First-principles data

1. wurtzite AlN co-doped with Ca (16.7% of cation sites) and Hf (16.7% of cation sites), stress-free, one quasi-random Al32Ca8Hf8N48 cell: HSE06 on r2SCAN+rVV10 geometries (remark: this method missed its lab check) calculated band-gap energy (counting any defect levels) 2.94 eV
2. polar o-phase of HfO2 (Pca2_1) with Si substituting 3.12% of the cations and 1.56% of the O sites left vacant without charge compensation, stress-free, one quasi-random Hf31SiO63 cell, uniform polarization reversal through the tetragonal structure: HSE06 on r2SCAN+rVV10 geometries calculated band-gap energy (at the transition state) 2.74 eV
3. rock salt ZnO with Cd on 4.17% of the cation sites, stress-free, one quasi-random Zn46Cd2O48 cell: HSE06 on r2SCAN+rVV10 geometries (remark: this method missed its lab check) calculated band-gap energy (counting any defect levels) 2.52 eV
4. wurtzite GaN with Zn on 16.7% of the cation sites and Si on 16.7% of the cation sites, stress-free, one quasi-random Ga32Zn8Si8N48 cell: HSE06 (remark: this method missed its lab check) calculated band-gap energy (counting any defect levels) 2.68 eV
5. monolayer WS2 on a polar monolayer of α-In2Se3-type Ga2S3, 2×2 on √3×√3 cells, rotated by 30°, the polar layer strained to fit, the polar layer's dipole away from WS2, which lies on its sixfold side: r2SCAN+rVV10 (remark: not checked against measurements) calculated band-gap energy 0.79 eV
6. B3-type GaN with In at 16.7% cation-site occupancy, stress-free, one quasi-random Ga40In8N48 cell: LDA (remark: the same calculation in HSE06 missed its lab check) calculated band-gap energy (counting any defect levels) 1.38 eV
7. O-deficient, Zn-doped monoclinic Hf0.5Zr0.5O2 (P21/c), 3.12% of cation sites holding Zn and 1.56% of O sites empty for charge neutrality, clamped to the polar phase's (111) plane at 0% biaxial strain, in its own lowest orientation, one quasi-random Zr16Hf15ZnO63 cell: PBEsol (remark: not checked against measurements; the monoclinic phase is strongly distorted) calculated band-gap energy (counting any defect levels) 3.86 eV
8. vacancy-compensated Gd-doped Pca2₁ Hf0.5Zr0.5O2, Gd on 6.25% of cation sites and vacancies on 1.56% of O sites, (001) film at -1% biaxial strain, one quasi-random Hf15Zr15Gd2O63 cell: HSE06 on r2SCAN+rVV10 geometries (remark: not checked against measurements; 4f levels left out) calculated band-gap energy (counting any defect levels) 4.89 eV
9. O-deficient, Ga-doped monoclinic Hf0.5Zr0.5O2 (P21/c), 12.5% of cation sites holding Ga and 3.12% of O sites empty for charge neutrality, clamped to the polar phase's (111) plane at -2% biaxial strain, in its own lowest orientation, one quasi-random Hf14Zr14Ga4O62 cell: r2SCAN+rVV10 (remark: not checked against measurements; the monoclinic phase is strongly distorted) calculated band-gap energy (counting any defect levels) 4.14 eV
10. polar Pca2₁ phase of ZrO2 with 6.25 cat.% Te, stress-free, one quasi-random Zr30Te2O64 cell, uniform polarization reversal with the polar and spacer layers swapping roles: HSE06 on r2SCAN+rVV10 geometries (remark: the band's highest image may be no saddle; another path to the same state is lower) calculated band-gap energy (at the transition state) 4.26 eV
11. HfO2 in the tetragonal P42/nmc structure with Gd replacing 6.25% of the cations, charge-balanced by vacancies on 1.56% of the O sites, clamped to the polar phase's (001) plane at +1% biaxial strain, in its own lowest orientation, one quasi-random Hf30Gd2O63 cell: PBEsol (remark: not checked against measurements; the tetragonal cell is distorted, and is tetragonal only on average; 4f levels left out) calculated band-gap energy (counting any defect levels) 4.23 eV
12. tetragonal (P42/nmc) ZrO2 with Gd on 3.12% of the cation sites and Nb on 3.12% of the cation sites, stress-free, one quasi-random Zr30GdNbO64 cell: LDA (remark: not checked against measurements; 4f levels left out) calculated band-gap energy (counting any defect levels) 3.41 eV
13. wurtzite GaN co-doped with Zn (16.7% of cation sites) and Ti (16.7% of cation sites), (0001) film at -2% biaxial strain, one quasi-random Ga32Zn8Ti8N48 cell: HSE06 on r2SCAN+rVV10 geometries (remark: this method missed its lab check) calculated band-gap energy (counting any defect levels) 2.32 eV
14. wurtzite ZnO doped with 16.7% Mg on the cation sites, (0001) film at 0% biaxial strain, one quasi-random Zn40Mg8O48 cell: HSE06 on r2SCAN+rVV10 geometries (remark: this method missed its lab check) calculated band-gap energy (counting any defect levels) 2.96 eV
15. (Mg, Zr) co-doped layered hexagonal GaN with 16.7% Mg and 16.7% Zr on the cation sites, layers held flat, stress-free, one quasi-random Ga32Mg8Zr8N48 cell: HSE06 on r2SCAN+rVV10 geometries (remark: this method missed its lab check) calculated band-gap energy (counting any defect levels) 2.40 eV
16. polar Pca2₁ phase of HfO2 with 6.25 cat.% Ce, clamped to the polar phase's (111) plane at +1% biaxial strain, in its own lowest orientation, one quasi-random Hf30Ce2O64 cell: HSE06 on r2SCAN+rVV10 geometries (remark: not checked against measurements) calculated band-gap energy (counting any defect levels) 3.96 eV